Computed values

La₂Ir₂Pt₂P₃ [I-4m2], (100) surface plane, 6.1 Å thick film by hybrid DFT (HSE06) => calculated band gap 0.00 eV
CuAgB₂C₈N₈ [F-43m] by GW (G₀W₀@r2SCAN) => calculated band gap 5.17 eV
Ag₂CrO₂ [P-3m1], (10-10) surface plane, 5.0 Å thick film by HSE12s => calculated band gap 0.00 eV
MgAgCl₃ [R-3], (11-20) surface plane, 13.0 Å thick film by HSEsol => calculated band gap 4.24 eV
Ta₄CoSi [P4/mcc], (101) surface plane, 5.8 Å thick film by HISS => calculated band gap 0.00 eV
La₂IrPd [P4/mmm], (110) surface plane, 7.6 Å thick film by hybrid DFT (HSE06) => calculated band gap 0.00 eV
MgNiO3 [Pnma], (100) surface, 7.7 Å film by HSEsol => calculated band gap 1.08 eV
CuClI [C2/m] by TM => calculated band gap 0.00 eV
La₅YP₂As₄ [C2/m] by hybrid DFT (HSE06) => calculated band gap 0.00 eV
CaMg5Cu2 [Immm] by r2SCAN-L => calculated band gap 0.00 eV
Ba2Sr2Zn [Fmmm] by vdW-DF-cx => calculated band gap 0.00 eV
La₃In₂Ga₂ [C2/m], (010) surface plane, 10.4 Å thick film by hybrid DFT (HSE06) => calculated band gap 0.00 eV
SrMgIn3 [I-4m2], (100) surface, 9.3 Å film by optB86b-vdW => calculated band gap 0.00 eV
LaCN₂Cl [P2₁/m] by hybrid DFT (HSE06) => calculated band gap 4.66 eV
Ti₅Sb [Cmmm] by DFT (PBEsol) => calculated band gap 0.00 eV
TiVAl₂, film with its surfaces parallel to the (100) planes, ~8 Å slab cut parallel to {110} of the tetragonal parent structure, with Ga occupying the outermost Al sites by hybrid DFT (HSE06) => calculated band gap 0.00 eV